First-principles data

## titanium(IV) carbide (space group Fm-3m), B in an interstitial position (B<sub>i</sub>), lowest-energy site, B coordinated by 4 C and 4 Ti
r²SCAN results
Bader charge of B: 1.00 e
Bader volume of B: 3.7 Å³

## Al<sub>3</sub>Ni (space group Pnma), chemical (antisite) disorder, degree of long-range order η = 0.00, 1 for perfect order, 0 for a random alloy
GGA-PBEsol results
remark: the lattice partly rebuilt itself on relaxing; a cell changed shape, which a film might not allow
root-mean-square displacement of the atoms from their lattice sites: 1.2 Å
largest principal strain against the perfect crystal at equal volume (in any cell, uncertain by up to 2 points): 8.8 %

## the gas-phase dissociative electron attachment e⁻ + SiH2F(NsBu2) → SiH2(NsBu2) + F⁻
r2SCAN-D4//ωB97X-D3(BJ) results
remark: not checked against measurements
thermochemical threshold energy at 0 K: 3.20 eV

## interstitial H near the interface of SiO2 on Si(110), 0.1 Å into the Si from interface 2, bonded to 2 Si at charge +1, bonded to 1 Si at charge -1, Fermi level at the VBM of Si, against H2 molecules
HSE06 results
remark: one site in one model; not checked against measurements
formation energy (charge 0): 1.48 eV
formation energy (charge -1): 2.04 eV